First-principles data

cesium azide (CsN3) (space group P4/mmm) by DFT (PBEsol) => frequency of the lowest Γ-point optical mode (negative values denote imaginary frequencies) 94.72 1/cm, relative permittivity εr (electronic contribution, averaged over directions) 2.713, mean long-wavelength refractive index 1.647, refractive index difference ne − no 0.401
θ-Ga2Cu, -2.25% biaxial strain in the (001) plane by vdW-DF-cx => frequency of the lowest Γ-point optical mode (negative values denote imaginary frequencies) 67.85 1/cm
FeLiP (space group P4/nmm), +3% uniaxial strain along [001] by DFT (PBEsol) => frequency of the lowest Γ-point optical mode (negative values denote imaginary frequencies) 246.3 1/cm
SnHfO4 (space group Cmmm), -0.8% biaxial strain in the (100) plane by DFT (PBE) => frequency of the lowest Γ-point optical mode (negative values denote imaginary frequencies) 116.5 1/cm, relative permittivity εr (electronic contribution, averaged over directions) 4.485